Calculations on ScTaSb2Cl2 (space group P2/m) with revTPSS yield a D(E) averaged from about 0.2 eV below to about 0.2 eV above E_F of 0.475 states/eV per atom.
Calculations on Pd3Ru3GeSi2 (space group P-6) with PBEsol yield a net spin moment of 0.03 μB/atom.
With r2SCAN+rVV10, we obtain for an ultrathin sheet of Bi2 Ge1 Se2 Te2 (remark: doubtful) an EA of 5.40 eV.
With r2SCAN, we obtain for wurtzite aluminium nitride (+1% biaxial strain in the (0001) plane) a strain component in the direction normal to (0001) of -0.560 %.
With PBEsol, we obtain for matlockite PbFCl (-1.5% uniaxial strain along [001]) an energy relative to the unstrained structure of 0.594 meV/atom and a σ_uniaxial (tensile > 0) of -0.624 GPa.
With GFN1-xTB (tight binding), we obtain for SnSi4CGe4 (space group R3m) a D(E) averaged from about 0.2 eV below to about 0.2 eV above E_F of 0.116 states/eV per atom.
With mBJ, we obtain for rhombohedral germanium monoselenide an effective mass of electrons of 0.31 mₑ.
Calculations on O3 Sn1 Zr1 (space group R3m) (-1% biaxial strain in the (0001) plane) with PBE+D3(BJ)-ATM (remark: without LO-TO splitting) yield a maximum zone-center phonon frequency (no LO-TO splitting) of 592 cm-1.